DFT results

formula & space group & case & functional & remark & formation energy E_f [eV] \\
\hline
CaIr2SiGe & I4mm & neutral Si-on-Ge antisite, 25-atom cell, from the pure elements & PET-OMat-S (machine-learned potential) & - & -0.64 \\
La3Ir3Ga2 & P21/m & neutral Ir vacancy (8-fold site), vs. pure elements, 32 atoms/cell & SOGGA & doubtful: it includes the strain energy of another functional's geometry & 1.10 \\
johachidolite (CaAlB3O7) & - & neutral Al vacancy, vs. pure elements, 48 atoms/cell & HSE06 & doubtful: it includes the strain energy of another functional's geometry & 12.98 \\
ordered Sb2S0.5Se1.5Te & Cm & neutral S on the Sb site (site 2 of 4), vs. pure elements, 30 atoms/cell & r2SCAN+D4 & doubtful: it includes the strain energy of another functional's geometry & 1.50 \\
Ca5MnP4 & Cm & neutral Ca vacancy (site 5 of 5), vs. pure elements, 30 atoms/cell & HSE06 & not the ground state; doubtful: it includes the strain energy of another functional's geometry & 4.05 \\
IrAu2Zn5 & C2/m & neutral B interstitial defect, vs. pure elements, 32 atoms/cell & vdW-DF2 & doubtful: it includes the strain energy of another functional's geometry & 2.70 \\
Ga5Al3P5As3 & P1 & neutral Ga vacancy (site 1 of 5), 32-atom cell, from the pure elements & r2SCAN & - & 3.23 \\
In6PAs5 & R3 & neutral As on the P site, vs. pure elements, 48 atoms/cell & HSE06 & doubtful: it includes the strain energy of another functional's geometry & -0.11 \\
Sc3ZrO & Cm & neutral Sc vacancy (site 2 of 4), 30-atom cell, from the pure elements & LDA & doubtful: it includes the strain energy of another functional's geometry & 2.50 \\
ordered AlP0.125As0.625Sb0.25 & Cm & neutral As on the Al site (site 8 of 8), vs. pure elements, 48 atoms/cell & HSE06 & - & 1.89 \\
HgI2 & - & neutral Hg vacancy in a sheet, 24-atom simulation cell, Hg-rich chemical potentials & HSE06 & doubtful: it includes the strain energy of another functional's geometry & 1.90 \\
SrY2Ag2Al7 & C2/m & neutral Y on the Ag site, vs. pure elements, 36 atoms/cell & SevenNet-l3i5 (machine-learned potential) & - & 0.77 \\
YSc4AlN6 & Cm & neutral Sc vacancy (site 4 of 4), 24-atom cell, from the pure elements & r2SCAN & - & 10.43 \\
SrCaAuAl & Amm2 & neutral Ca vacancy, vs. pure elements, 24 atoms/cell & MACE-MPA-0 (machine-learned potential) & - & 1.74 \\
Ba2GaAsP & Pmmn & neutral Ga on the As site, vs. pure elements, 30 atoms/cell & HSE06 & doubtful: it includes the strain energy of another functional's geometry & 2.36 \\
SrFe2PAs & I4mm & neutral Sr vacancy, vs. pure elements, 25 atoms/cell & LDA & doubtful: it includes the strain energy of another functional's geometry & 3.39 \\